Simulation summary

H-terminated Si(111) (one H per surface Si atom), reaction Si-H* + ZrCl4 → Si-ZrCl3* + HCl (ligand exchange on a hydrogen-ended surface), simulation box cross-sectional area: 1.15 nm2 by HSE06-D3(BJ)//r2SCAN+rVV10 with a ωB97M-V cluster correction (remark: not checked against measurements) => E(TS) − E(adsorbed reactants) 2.13 eV, saddle-point energy relative to the reactant asymptote 1.60 eV, ΔE‡_rev (adsorbed products → TS) 0.49 eV, overall E_a (max. rise from any state to a later state, incl. desorption) 2.13 eV
alpha-cristobalite SiO2 (101) surface, single silanol coverage 4.9 /nm², reaction O-Hf(OMe)3* + H → O-Hf(OMe)2* + MeOH (ligand's removal by a hydrogen atom; following O-H* + Hf(OMe)4 → O-Hf(OMe)3* + MeOH; the grafted Hf is bonded to one O and one OH of the surface), slab model with a 1.63 nm² lateral cell by HSE06-D3(BJ)//r2SCAN+rVV10 (remark: not checked against measurements) => surface reaction barrier from the adsorbed reactant, E_act 0.38 eV, ΔE_TS with reactants at infinite separation as reference 0.41 eV, ΔE‡_rev (adsorbed products) 0.35 eV, effective energy barrier including the desorption step (largest climb from any state to any later state) 0.74 eV
clean germanium (001) surface with a 2×1 reconstruction, reaction GeH4(g) → GeH3* + H* (dissociative adsorption; GeH3 goes to the Ge atom and H to the Si atom) at the two atoms of one dimer (bare Ge and bare Si), slab model with a 2.56 nm² lateral cell by rev-vdW-DF2//r2SCAN+rVV10 (remark: r2SCAN+rVV10 missed its lab check on barriers) => surface reaction barrier from the adsorbed reactant, E_act 0.48 eV, ΔE_TS with reactants at infinite separation as reference 0.14 eV, reverse barrier height E_b,rev 1.78 eV, energetic span of the reaction path (largest rise from any state to a later one) 0.48 eV
β-Si3N4(0001) with a mixed termination of 6.0 OH nm⁻² and 6.0 NH nm⁻², etch step (*N)2(*NH)Si(OH) + HF(g) → (*N)2(*NH)SiF + H2O(g) (HF replacing OH, with a neighbouring group of the surface as the proton's relay), simulation box with 1.50 nm² in-plane area by HSE06-D3(BJ)//r2SCAN+rVV10 (remark: r2SCAN+rVV10 missed its lab check on barriers; a higher saddle may lie on the way; the saddle covers only a later part of the step; the surface is metastable, as it has a lower form) => E(TS) − E(adsorbed reactants) 1.90 eV, saddle-point energy relative to the separated-reactant asymptote 1.38 eV